Compound	Symmetry	Theory	Remark	Lowest optical phonon frequency at Γ (imaginary shown as negative) [cm^-1]
LaY	P-6m2, hexagonal	PBEsol	-	54.08
In4P2AsSb	Cm, monoclinic	PET-OMAD-S (machine-learned potential)	-	37.15
ordered In0.2Ga0.8As	Imm2, orthorhombic	PBE	-	49.90
ordered Sc0.8Al0.2N	I4/mmm, tetragonal	SevenNet-0 (machine-learned potential)	-	-151.2
Te8S	C2, monoclinic	PBEsol	-	30.62
GeSi3C3Sn	P3m1	PET-OMat-S (machine-learned potential)	-	88.70
GeBiSbTe4	R3m	rVV10	-	34.45
Ga2AlPAs2	I-4m2, tetragonal	PBEsol	-	78.69
PdNiSi2	P2_1/m, monoclinic	PET-OMat-S (machine-learned potential)	-	115.9
YScIn2N4	R-3m	MACE-MPA-0 (machine-learned potential)	-	67.38
ordered ZnSe0.8Te0.2	R3m, rhombohedral	PET-OMat-S (machine-learned potential)	-	32.85
Fe3Ni2	C2/m	EAM (force field)	-	149.0
HfGeO4	Cmmm, orthorhombic	r2SCAN	-	137.9
RbKLa2Te4	C2/m, monoclinic	PET-OMat-S (machine-learned potential)	-	50.08
Pb6S5Se	C2/m, monoclinic	PET-OMat-S (machine-learned potential)	-	25.69
CoCuAl3	P3m1, trigonal	SevenNet-l3i5 (machine-learned potential)	-	147.5
Ti2NBr	P-6m2, hexagonal	PBE	-	147.0
ordered HgSe0.4Te0.6	Imm2, orthorhombic	Stillinger-Weber (force field)	-	33.28
BaSbBr	Fdd2, orthorhombic	PET-OMat-S+D3(BJ) (machine-learned potential)	-	38.27
RbKGeF6	P3m1, trigonal	PBE	doubtful	33.69
Mo6C5	C2/m	MACE-MPA-0 (machine-learned potential)	-	104.9
HgZnSSe	R3m	PBEsol	-	35.47
anti-Ruddlesden-Popper Sr4Sb2O	I4/mmm	MACE-MPA-0 (machine-learned potential)	-	63.96
ordered Hg0.8Zn0.2Se	R3m, rhombohedral	PET-OMat-S (machine-learned potential)	-	19.30
ScNbSi2	Pmc2_1, orthorhombic	MACE-MPA-0 (machine-learned potential)	-	118.4
SrTiNi2Sb2	R3m, rhombohedral	MACE-MPA-0 (machine-learned potential)	-	74.39
CdSnO3	C2/m, monoclinic	PBE	-	67.06
CdHg2STe2	P3m1, trigonal	PBE	-	19.80
CoAgAl2	P4/mmm, tetragonal	PBEsol	-	90.99
Pb4SnS3Te2	I4mm, tetragonal	PET-OMAD-S (machine-learned potential)	-	-30.62
NiRhCuAl	Pmm2, orthorhombic	MACE-MPA-0 (machine-learned potential)	-	116.5
BaAu2PbO4	C2/m	MACE-MPA-0 (machine-learned potential)	-	38.73